First-principles data

| formula | space group | system | method | remark | result |
|---|---|---|---|---|---|
| wurtzite-derived magnesium germanium nitride | - | n-type conduction | r2SCAN+SOC | - | Seebeck coefficient S at T = 600 K and doping concentration 1e+18 cm⁻³ -412 uV/K; Seebeck coefficient S at T = 600 K and doping concentration 1e+19 cm⁻³ -221 uV/K; Seebeck coefficient S at T = 600 K and doping concentration 1e+20 cm⁻³ -75 uV/K |
| GeO6Ti2 | Ibam | n-type conduction | r2SCAN+SOC | - | Seebeck coefficient S at T = 600 K and doping concentration 1e+18 cm⁻³ -776 uV/K; Seebeck coefficient S at T = 600 K and doping concentration 1e+19 cm⁻³ -578 uV/K; Seebeck coefficient S at T = 600 K and doping concentration 1e+20 cm⁻³ -382 uV/K; Seebeck coefficient S at T = 600 K and doping concentration 1e+21 cm⁻³ -202 uV/K |
| HgLiO4P | P-421m | n-type conduction | HSE06+SOC | - | Seebeck coefficient S at T = 600 K and doping concentration 1e+18 cm⁻³ -480 uV/K; Seebeck coefficient S at T = 600 K and doping concentration 1e+19 cm⁻³ -286 uV/K; Seebeck coefficient S at T = 600 K and doping concentration 1e+20 cm⁻³ -116 uV/K |
| antiferroelectric sodium cyanide | - | holes | r2SCAN+SOC | - | Seebeck coefficient S at T = 600 K and doping concentration 1e+18 cm⁻³ 774 uV/K; Seebeck coefficient S at T = 600 K and doping concentration 1e+19 cm⁻³ 576 uV/K; Seebeck coefficient S at T = 600 K and doping concentration 1e+20 cm⁻³ 378 uV/K; Seebeck coefficient S at T = 600 K and doping concentration 1e+21 cm⁻³ 188 uV/K |
| palladium tetrafluoride | Fdd2 | holes | r2SCAN+SOC | The undoped crystal's own electrons and holes change the coefficient by 10 μV/K or more up to 10¹⁹ per cm³ at 900 K, and the second set's often at heavier doping and lower temperature too. Those values hang on the gap, and on giving electrons and holes the same relaxation time. r2SCAN usually makes a gap too narrow. HSE06 gives these bands a gap of 2.97 eV; The holes are so heavy that they may hop rather than move in bands, which the calculation assumes | Seebeck coefficient S at T = 600 K and doping concentration 1e+18 cm⁻³ 848 uV/K; Seebeck coefficient S at T = 600 K and doping concentration 1e+19 cm⁻³ 650 uV/K; Seebeck coefficient S at T = 600 K and doping concentration 1e+20 cm⁻³ 452 uV/K; Seebeck coefficient S at T = 600 K and doping concentration 1e+21 cm⁻³ 255 uV/K |
| PtHg4 | Im-3m | holes | HSE06+SOC | - | Seebeck coefficient S at T = 600 K and doping concentration 1e+18 cm⁻³ 33 uV/K; Seebeck coefficient S at T = 600 K and doping concentration 1e+19 cm⁻³ 33 uV/K; Seebeck coefficient S at T = 600 K and doping concentration 1e+20 cm⁻³ 32 uV/K; Seebeck coefficient S at T = 600 K and doping concentration 1e+21 cm⁻³ 26 uV/K |
| lithiotantite (LiO8Ta3) | - | n-type conduction | r2SCAN+SOC | - | Seebeck coefficient S at T = 600 K and doping concentration 1e+18 cm⁻³ -750 uV/K; Seebeck coefficient S at T = 600 K and doping concentration 1e+19 cm⁻³ -552 uV/K; Seebeck coefficient S at T = 600 K and doping concentration 1e+20 cm⁻³ -354 uV/K; Seebeck coefficient S at T = 600 K and doping concentration 1e+21 cm⁻³ -163 uV/K |
| MgO8S2Sn | C2/m | holes | HSE06+SOC | - | Seebeck coefficient S at T = 600 K and doping concentration 1e+18 cm⁻³ 738 uV/K; Seebeck coefficient S at T = 600 K and doping concentration 1e+19 cm⁻³ 540 uV/K; Seebeck coefficient S at T = 600 K and doping concentration 1e+20 cm⁻³ 342 uV/K; Seebeck coefficient S at T = 600 K and doping concentration 1e+21 cm⁻³ 151 uV/K |